DFT results

Compound, Space group, System, Method, Result
VHfWC3, No. 164, -, r²SCAN+SOC, density of electronic states g(E) within roughly 0.4 eV on either side of the Fermi level 0.392 states/eV per atom
Lu3ScB8, No. 191, -, OFR2, density of electronic states g(E) within roughly 0.4 eV on either side of the Fermi level 0.279 states/eV per atom
Zr2CoAl8, P4/mmm, -, PBEsol, density of electronic states g(E) within roughly 0.4 eV on either side of the Fermi level 0.373 states/eV per atom; arithmetic mean of the Voigt and Reuss shear moduli 78.03 GPa; E_VRH 191.0 GPa; elastic stiffness coefficient c11 222.6 GPa; elastic stiffness coefficient c12 55.47 GPa; elastic stiffness coefficient c13 63.33 GPa
Y6Co4NiPd, No. 139, "+2.4% uniaxial strain along [100], other dimensions held", HISS, density of electronic states g(E) within roughly 0.4 eV on either side of the Fermi level 0.472 states/eV per atom; spin polarization ratio near the Fermi energy 12.57 %; highest spin magnetic moment among all atomic sites 1.652 μ_B; strain energy E_s 4.861 meV per atom; uniaxial stress (tension positive) 2.913 GPa
IrPb2, No. 225, -, HSE06, density of electronic states g(E) within roughly 0.4 eV on either side of the Fermi level 0.383 states/eV per atom; Γ-point frequency of the computational cell's topmost phonon branch 129.1 cm-1
SrMg5Pd2, Immm, -, r2SCAN, density of electronic states g(E) within roughly 0.4 eV on either side of the Fermi level 0.457 states/eV per atom
ordered Ta0.5Nb0.5Mo4, No. 65, -, HSE12s, density of electronic states g(E) within roughly 0.4 eV on either side of the Fermi level 0.379 states/eV per atom; mixing energy relative to TaMo4 and NbMo4 in the I4/mmm structure 0.027 meV per atom
Ta2TiSi3C6, No. 156, -, r2SCAN, density of electronic states g(E) within roughly 0.4 eV on either side of the Fermi level 0.290 states/eV per atom